First-principles data

According to r2SCAN meta-GGA, Mg$_{\mathrm{i}}$ in B3 AlSb (in the q = +2 charge state) has a Mg-Al bond length (4 nearest Al atoms) of 2.85 Å, a Mg–Al bond-stretching stiffness for each of the 4 Al atoms closest to Mg of 2.3 eV/Å², a Mg-Sb bond length (6 nearest Sb atoms) of 3.09 Å and a Mg–Sb bond-stretching stiffness for each of the 6 Sb atoms closest to Mg of 1.0 eV/Å².